When Ti_i in baddeleyite-type HfO2 (net spin 1 μB at charge -1 and 0 μB at charge -2) is calculated with HISS (remark: such values missed their lab check), the reorganisation energy λ for q = -1, starting at the q = -2 equilibrium geometry is 0.77 eV, the HR factor, q = -1, starting at the q = -2 geometry is 24, the energy of the effective phonon mode at charge -1, 1D configuration coordinate for the -1/-2 transition is 24 meV, the reorganisation energy λ for q = -2, starting at the q = -1 equilibrium geometry is 0.73 eV, the HR factor, q = -2, starting at the q = -1 geometry is 23 and the energy of the effective phonon mode at charge -2, 1D configuration coordinate for the -1/-2 transition is 23 meV.